r²SCAN predicts that Ru3Mn (Pmmn, #59) (-1.2% biaxial strain in the (001) plane) has a maximum first-shell Mn–neighbour separation r_max of 2.717 Å and a strain component in the direction normal to (001) of 0.875 %.

HSE06 predicts that ordered MgMnS1.5Se0.5 (Cm, #8) (+1% uniaxial strain along [001]) has a maximum first-shell Mn–neighbour separation r_max of 2.534 Å and a ⟨ε_⊥⟩ of -0.329 %.

PBEsol predicts that MnPtCo3Ni3 (Amm2) (+0.5% biaxial strain in the (010) plane) has a maximum first-shell Mn–neighbour separation r_max of 2.600 Å and a strain component in the direction normal to (010) of -0.637 %.

r²SCAN predicts that Mn2SrN3 (Cmcm, #63) (-1.5% biaxial strain in the (010) plane) has a maximum first-shell Mn–neighbour separation r_max of 1.909 Å and a strain component in the direction normal to (010) of 1.640 %.

PBEsol gives PtCo2Fe3Mn2 (C2/m, #12) (+1.2% uniaxial strain along [001]) a maximum first-shell Mn–neighbour separation r_max of 2.500 Å and a ⟨ε_⊥⟩ of -0.437 %.

PBEsol predicts that Mn5B2 (C2/c, #15) (+1% uniaxial strain along [010]) has a maximum first-shell Mn–neighbour separation r_max of 2.131 Å and a ⟨ε_⊥⟩ of -0.321 %.

r²SCAN gives orthorhombic Al6Mn (-0.8% uniaxial strain along [010]) a maximum first-shell Mn–neighbour separation r_max of 2.608 Å and a ⟨ε_⊥⟩ of 0.196 %.

PBEsol predicts that Al4PdNiMn2 (Pmmm, #47) (+1.5% biaxial strain in the (001) plane) has a maximum first-shell Mn–neighbour separation r_max of 3.251 Å and a strain component in the direction normal to (001) of -1.238 %.

r²SCAN gives Mn2Pd3Ni (C2/m) (-1.6% uniaxial strain along [010]) a maximum first-shell Mn–neighbour separation r_max of 2.976 Å.

PBEsol predicts that Mn3Co4Al (Cmmm) (+1.5% biaxial strain in the (001) plane) has a maximum first-shell Mn–neighbour separation r_max of 2.444 Å and a strain component in the direction normal to (001) of -1.498 %.

PBEsol predicts that MnFe2 (C2/m, #12) (-1.5% uniaxial strain along [010]) has a maximum first-shell Mn–neighbour separation r_max of 2.462 Å and a ⟨ε_⊥⟩ of 0.541 %.

r2SCAN+rVV10 gives C12H14MnN4O14 (P-1, #2) (at 1.5 GPa) a maximum first-shell Mn–neighbour separation r_max of 2.176 Å and a ΔV/V of -5.981 %.

PBEsol predicts that MnMg3O4 (Pmmm, #47) (+1.6% biaxial strain in the (010) plane) has a maximum first-shell Mn–neighbour separation r_max of 2.218 Å and a strain component in the direction normal to (010) of -1.216 %.

PBEsol predicts that ordered MnAl1.5Ga1.5 (C222, #21) (+2.4% biaxial strain in the (001) plane) has a maximum first-shell Mn–neighbour separation r_max of 2.762 Å and a strain component in the direction normal to (001) of -1.267 %.

r²SCAN predicts that NiMnZr8 (C2/m, #12) (+0.75% uniaxial strain along [010]) has a maximum first-shell Mn–neighbour separation r_max of 2.839 Å and a ⟨ε_⊥⟩ of -0.232 %.

PBEsol predicts that Co3Mn2Si (Cmmm, #65) (-1.5% biaxial strain in the (001) plane) has a maximum first-shell Mn–neighbour separation r_max of 2.829 Å and a strain component in the direction normal to (001) of 1.710 %.

HSE06 gives CuMnO2 (P-1) (-1% uniaxial strain along [100]) a maximum first-shell Mn–neighbour separation r_max of 1.920 Å and a ⟨ε_⊥⟩ of 0.263 %.

r²SCAN gives FeMnGe (Pmmn, #59) (at 8 GPa) a maximum first-shell Mn–neighbour separation r_max of 3.122 Å and a ΔV/V of -5.241 %.

r²SCAN gives Mn2VZrHf2Si4 (Cm, #8) (+1.6% uniaxial strain along [010]) a maximum first-shell Mn–neighbour separation r_max of 2.387 Å and a ⟨ε_⊥⟩ of -0.537 %.

r2SCAN+rVV10 predicts that IrMnO4 (P2/m, #10) (-1% biaxial strain in the (100) plane) (remark: doubtful) has a maximum first-shell Mn–neighbour separation r_max of 1.930 Å and a strain component in the direction normal to (100) of 1.241 %.

PBEsol gives AlMn2B2 MAB phase a maximum first-shell Mn–neighbour separation r_max of 2.156 Å.

PBEsol gives SnFeMn (Pnma, #62) (-2.4% biaxial strain in the (001) plane) a maximum first-shell Mn–neighbour separation r_max of 2.706 Å and a strain component in the direction normal to (001) of 1.761 %.

PBEsol gives FeMn3Nb4 (Pmmm, #47) (+0.8% biaxial strain in the (010) plane) a maximum first-shell Mn–neighbour separation r_max of 2.648 Å and a strain component in the direction normal to (010) of -0.851 %.

PBEsol gives Mn3Co2Ni7 (Pmmm) (at 8 GPa) a maximum first-shell Mn–neighbour separation r_max of 2.461 Å and a ΔV/V of -3.599 %.

r²SCAN gives AgMnTiS4 (Imma) (+3% biaxial strain in the (001) plane) a maximum first-shell Mn–neighbour separation r_max of 2.464 Å and a strain component in the direction normal to (001) of -5.888 %.

PBEsol gives Mn3CoFe2 (P2/m, #10) (at 4 GPa) a maximum first-shell Mn–neighbour separation r_max of 2.434 Å and a ΔV/V of -1.401 %.

PBEsol gives Al3Fe2Mn (Cmmm, #65) (at 6 GPa) a maximum first-shell Mn–neighbour separation r_max of 2.883 Å and a ΔV/V of -3.198 %.

PBEsol predicts that Mn3Al5 (Cmmm) (-1.5% biaxial strain in the (001) plane) has a maximum first-shell Mn–neighbour separation r_max of 2.755 Å and a strain component in the direction normal to (001) of 1.212 %.

PBEsol gives Ir2MnTa (Pmmm, #47) (remark: not the ground state) a maximum first-shell Mn–neighbour separation r_max of 2.746 Å.

PBEsol gives IrMn3Ti2Hf2 (Pmmm, #47) a maximum first-shell Mn–neighbour separation r_max of 2.665 Å.

PBEsol predicts that PdCo3Mn (Imm2, #44) (-3.6% biaxial strain in the (010) plane) (remark: doubtful) has a maximum first-shell Mn–neighbour separation r_max of 2.505 Å and a strain component in the direction normal to (010) of 4.226 %.

PBEsol gives MnIr4 (C2/m, #12) (at 4 GPa) a maximum first-shell Mn–neighbour separation r_max of 2.681 Å and a ΔV/V of -1.173 %.